{"formula": "Ni atom inserted into amorphous Nb2O5", "case": "average of the lowest-energy sites of the cells", "xc": "PBEsol on r²SCAN geometries", "remark": "not checked against measurements; a learned potential made the glass", "transition level ε(2+/3+) measured from the VBM [eV]": 1.29}
{"formula": "wurtzite GaN", "sg": "#186", "case": "Ca_Ga–V_N pair, lowest-energy configuration for each charge state", "xc": "DD-r²SCAN", "remark": "not checked against measurements", "transition level ε(+/2+) measured from the VBM [eV]": 0.97, "pressure coefficient of the energy separation from the VBM up to the (+2/+1) level [meV/GPa]": -21, "∂(E_CBM − ε(+2/+1))/∂P [meV/GPa]": 59}
{"formula": "Ga3AlP4", "sg": "#215", "case": "F_P, ordered alloy", "xc": "r²SCAN with HSE06 band edges", "transition level ε(0/2+) measured from the VBM [eV]": 0.95, "transition level ε(0/2+) measured down from the CBM [eV]": 1.34}
{"formula": "added nickel atom in amorphous SiOₓ at x = 1.5", "case": "average of the lowest-energy sites of the cells", "xc": "r2SCAN meta-GGA", "remark": "not checked against measurements; the glass is a bond-switching model; inside a band", "transition level ε(+/2+) measured from the VBM [eV]": -0.51}
{"formula": "single Ge interstitial in silicon-rich amorphous SiN:H with 13% H content", "case": "average of the lowest-energy sites of the cells", "xc": "r2SCAN meta-GGA", "remark": "not checked against measurements; the glass is a bond-switching model; a charge between them is left out, as it didn't stay on the guest; inside a band", "transition level ε(2+/4+) measured from the VBM [eV]": -0.69}
{"formula": "MgO", "sg": "Fm-3m", "case": "B on Mg's site next to Li on Mg's site, in its lowest form at each charge", "xc": "DD-r²SCAN", "remark": "not checked against measurements", "transition level ε(0/+) measured from the VBM [eV]": 1.34, "pressure coefficient of the energy separation from the VBM up to the (+1/0) level [meV/GPa]": -9, "∂(E_CBM − ε(+1/0))/∂P [meV/GPa]": 74}
{"formula": "Ni atom inserted into amorphous GeO2", "case": "average of the lowest-energy sites of the cells", "xc": "r²SCAN+rVV10 on r²SCAN geometries", "remark": "not checked against measurements; a learned potential made the glass", "transition level ε(+/2+) measured from the VBM [eV]": 2.31, "transition level ε(0/+) measured from the VBM [eV]": 2.32}
{"formula": "3C-SiC", "sg": "#216", "case": "Au_Si, total magnetization (μB): 2 for q = -1, 1 for q = -2", "xc": "DD-r²SCAN", "remark": "the spin is unsure", "transition level ε(2-/-) measured from the VBM [eV]": 2.34, "transition level ε(2-/-) measured down from the CBM [eV]": 0.26}